First-principles data

compound; system; theory; interatomic distance d_O–B from the defect O, averaged over 3 adjacent B atoms [angstrom]; net spin magnetic moment [μ_B]
zinc-blende boron nitride; pair made of O incorporated on the N sublattice and a B vacancy defect (ON–VB), charge state -2, C_3v symmetry; DFT-r2SCAN; 1.520; 0